Calculations on F/Nb(100) (single adatom) with r²SCAN+rVV10 yield a distance to the nearest Nb atom (at the easiest hop's saddle) of 1.94 Å, a height above the clean surface's outermost atom (at the easiest hop's saddle) of 1.99 Å, a Bader charge (at the easiest hop's saddle) of -0.75 e and a magnitude of its Hirshfeld spin moment (at the easiest hop's saddle) of 0.00 μB.

With r²SCAN, we obtain for a Ga atom (bonded to 4 O; 3.76 Å from the defect) at interstitial H (charge +1; as a hydroxyl; nearest metals Ga at 2.4 Å, Ga at 2.5 Å, Ga at 2.5 Å, Zn at 3.0 Å and Ga at 3.1 Å) in amorphous Ga-Zn oxide (Ga:Zn = 5:1) (remark: such values missed their lab check; a learned potential made the glass; the sign means little, as η is near 1) a quadrupole coupling C_Q of ⁷¹Ga of -30.2 MHz and a field-gradient asymmetry η of 0.90.

Calculations on a Si–Ga defect pair (SiAl–GaAl) in alpha-Al2O3 (charge -1, atom: O with 1 Si at 1.79 Å and 2 Al at 1.82 to 1.86 Å, 1.8 Å from the defect) with PBEsol ΔSCF on r²SCAN geometries (remark: such values missed their lab check) yield a core-level O 1s binding-energy shift (relative to the perfect crystal) of -0.65 eV.

With r²SCAN, we obtain for a Zr–Y defect pair (ZrAl–YAl) in AlN (charge +1, atom: Zr with 5 N at 2.03 to 2.76 Å, part of the defect) a Bader charge of Zr (ground state) of 2.25 e.

Calculations on ZrF2 adsorbed on Al-terminated D023-ZrAl3(110) with RPBE//rev-vdW-DF2 (remark: the same calculation in rev-vdW-DF2 missed its lab check) yield a formation energy (against Zr(s), HF(g) and H2(g)) of -3.85 eV.

Calculations on thermal ALD of RuAl on Al/Ru-terminated RuAl(110) from Ru(chd)(CO)3, then Al(C2H5)3 (doses: 10 Pa for 2 s then 100 Pa for 10 s, with 5 s purges, chd: 1,3-cyclohexadiene) with a mean-field microkinetic model on rev-vdW-DF2 (worse than guessing on published processes) (remark: this model missed its lab check; growth from the precursor alone may be false; the model has no sink for the precursor's carbon, so any that stays limits growth; no growth of RuAl, with solid C favoured; that may be false, as this functional puts deposition too far uphill; the precursor alone deposits more if its residues can form a compound) yield a net Al growth per cycle (300 °C) of 0.00 atoms/nm² and a net Ru growth per cycle (300 °C) of 0.00 atoms/nm².

Calculations on Si on Hf's site next to interstitial H in HfSiO4 (I41/amd) (charge 0, spin 1/2, about C1 symmetry) with DD-PBE0 on HSE06 geometries (remark: this charge is never the stable one) yield a net spin on all the H atoms of 0.10 electrons, a net spin on all the Hf atoms of 0.00 electrons, a net spin on all the O atoms of 0.32 electrons and a net spin on all the Si atoms of 0.57 electrons.

With transition-state theory on r²SCAN+rVV10 with PBEsol's prefactor, we obtain for Si/Ir(110) (single adatom) (remark: this method missed its lab check on barriers; the program warned about an electronic state; the slab's magnetism may be an artefact) a rate per path of hopping in the easiest direction (25 °C) of 1.1e+07 s⁻¹, a rate per path of hopping in the easiest direction (100 °C) of 1.4e+08 s⁻¹, a rate per path of hopping in the easiest direction (250 °C) of 2.3e+09 s⁻¹ and a rate per path of hopping in the easiest direction (400 °C) of 1.1e+10 s⁻¹.

Calculations on Au substituting for Ga at the As core of the Lomer edge dislocation in GaAs (F-43m) (Burgers vector 1/2⟨110⟩, line along ⟨110⟩, glide plane (001), core structure: 5/7 ring, one defect per 16.0 Å of line) with HSE06 on r²SCAN geometries (remark: the same calculation in r2SCAN missed its lab check in Si; includes the potential of a charged line, which depends on the cell; the crystal between the cell's cores is strongly sheared) yield a binding energy to the dislocation (positive if they attract, Fermi level 47% of the way up the gap, charge -2 at the core and -1 in the bulk) of 1.75 eV and a binding energy to the dislocation (positive if they attract, charge -2) of 1.81 eV.

With PBE0-D3(BJ)/SMD//B3LYP-D4, we obtain for aqueous-phase Si–O bond scission by HF + H3O⁺ in the SiO2 model cluster Si(OH)3-OSi(OH)2F (3 extra explicit H2O, [preassociated etchant] = 1 M, associative alternative to the lowest-energy path found) (remark: this method missed its lab check) a Gibbs energy barrier at 25 °C (largest rise from the reactants or any minimum reached first) of 61.4 kJ/mol.

Calculations on the etch step *Mg + *OH + HF(g) → *Mg-F + H2O(g) (HF turning OH into H2O) on hydroxylated MgO(111) surface carrying 13.1 bridging OH groups per nm² (in-plane cell area of 0.91 nm²) with transition-state theory on RPBE//r²SCAN+rVV10 (remark: not checked against measurements; the saddle may be that of another motion) yield a log10 of the rate of crossing the barrier in s⁻¹ (from the gas at 1 Torr, per free site, 250 °C) of 1.1, a log10 of the rate of crossing the barrier in s⁻¹ (from the gas at 1 Torr, per free site, 600 °C) of 2.1, a log10 of the rate constant of crossing the barrier in s⁻¹ (from the adsorbed state, 25 °C) of 0.4, a log10 of the rate constant of crossing the barrier in s⁻¹ (from the adsorbed state, 250 °C) of 6.0 and a log10 of the rate constant of crossing the barrier in s⁻¹ (from the adsorbed state, 600 °C) of 8.9.

With r²SCAN, we obtain for an O atom (bonded to 1 In and 2 Ga; 2.94 Å from the defect) at an O vacancy holding one H (charge +1; as H on metal; the missing O was bonded to 1 In and 2 Ga; nearest metals Ga at 1.9 Å, In at 2.3 Å, Ga at 2.5 Å, Ga at 2.8 Å and Ga at 3.5 Å) in amorphous In-Ga oxide (In:Ga = 1:2) (remark: not checked against measurements; a learned potential made the glass; without the cell's charged background, about 0.2 eV higher per unit of positive charge; with the core hole its sign may differ) an initial-state O 1s binding-energy shift (relative to its element's mean in the defect-free film) of 0.45 eV and an initial-state O 1s binding-energy shift (relative to the same atom without the defect) of 0.13 eV.

Calculations on a Zn-for-Al substitution (ZnAl) in rhombohedral LaAlO3 (minimum-energy configuration at every charge state) with HSEsol (remark: rough, as the host's stress is far from linear; not checked against measurements) yield a relaxation volume (charge -1, Fermi level at the valence band top) of 8.9 Å³, a relaxation volume (charge -1, Fermi level at the conduction band bottom) of 10.7 Å³, a slope of the formation energy with tensile biaxial strain in the (001) plane (charge -1, Fermi level at the valence band top) of -197 meV/% and a slope of the formation energy with tensile strain under uniaxial stress along [100] (charge -1, Fermi level at the valence band top) of -36 meV/%.

With B3LYP-D4/C-PCM, we obtain for the third transition state in the aqueous cleavage of the Sn-O bond of SnF3-OSi(OH)3 (a cluster model of a silicate of Sn) by HCl (3 further explicit waters, etchant at 1 mol/L, its parts already together, a path on which the metal first binds the new group; at this point: Sn-O breaks) a Sn-O distance (bond to the leaving group) of 2.693 Å and a magnitude of the imaginary frequency of 38 cm-1.

With PBEsol, we obtain for the band of the skeletal bend at N bonded to two C and two Ru (mixed with the antisymmetric Ru-N stretch of N bonded to two C and two Ru; the lower in wavenumber of 2 such; one mode per cell) at the reacting site after the step SiMe3(NMe2) → SiMe3* + NMe2* on Ru(0001) covered by a quarter monolayer of hcp-hollow O in a (2×2) structure (simulation cell of 1.0 nm²) (remark: not checked against measurements; the product may have lower forms) an infrared intensity (per cell, field normal to the surface) of 0.0 km/mol.

With r²SCAN, we obtain for an O dangling bond (backed by one Si) with added H near the interface of SiO2 on 3C-SiC(001) (3.6 Å into the amorphous SiO2 from interface 1) (remark: one site in one model; a lower structure may be missing; the same calculation in HSE06 missed its lab check) a binding energy (positive if bound) relative to interstitial H 4.9 Å into the amorphous SiO2 (Fermi level at the VBM of 3C-SiC) of 3.15 eV.